1. CsNaMg2P2 (P4mm): BEEF-vdW heat of formation -0.61 eV atom⁻¹
2. orthorhombic YNi<sub>4</sub>Sn (Cmmm): HSE12 near-Fermi-level density of states (DOS, window half-width ≈ 0.2 eV) 0.451 states/eV per atom
3. tetragonal Pb<sub>2</sub>F<sub>2</sub>ClBr (P4mm): AM05 CBM effective mass 0.42 m₀
4. Ti3Ta3Al2C4 (P3m1): GGA-PBEsol heat of formation -0.77 eV atom⁻¹
5. tetragonal BaMgAlSn<sub>2</sub> (I-4m2): SevenNet-0 (machine-learned potential) heat of formation -0.44 eV atom⁻¹
6. monoclinic K<sub>2</sub>Ag<sub>2</sub>ThS<sub>4</sub> (C2/m), under uniaxial strain of +1.6% in the [100] direction: GGA-PBEsol computed direct gap E<sub>g</sub>,dir 1.426 eV
7. tetragonal BaCdGa<sub>3</sub> (I-4m2): TM average volume per atom 22.8 Å³/atom
8. BaCdF4 (Cmcm): LDA (remark: doubtful) hole conductivity effective mass (directional harmonic mean) 2.277 m₀
9. rhombohedral SrSi (strontium monosilicide) (R-3m): HSE near-Fermi-level density of states (DOS, window half-width ≈ 0.2 eV) 0.456 states/eV per atom, average band velocity magnitude at E<sub>F</sub> 5.118 10⁵ m/s
10. orthorhombic Ba<sub>2</sub>GaSi (Amm2): r²SCAN (remark: doubtful: two programs disagree under PBEsol) nearest-neighbor distance averaged over all atoms 3.009 angstrom, cell parameter a 4.277 angstrom, mean Ga-site bond distance (CN = 2) 2.568 angstrom
11. cubic Ag<sub>2</sub>SnSb (Fm-3m): r²SCAN computed VBM–CBM gap 0.00 eV
12. Na2InSbIBr5 (P1): GGA-PBEsol hole conductivity effective mass (directional harmonic mean) 0.411 m₀, G<sub>H</sub> 4.92 GPa, VRH-averaged elastic modulus E 13.41 GPa, frequency of the highest optical mode at Γ in the computed cell 163.4 1/cm, mixing energy relative to Na<sub>2</sub>InSbI<sub>6</sub> and Na<sub>2</sub>InSbBr<sub>6</sub> in the R3 structure 4.753 meV atom⁻¹, Voigt-Reuss-Hill Poisson ratio ν<sub>VRH</sub> 0.361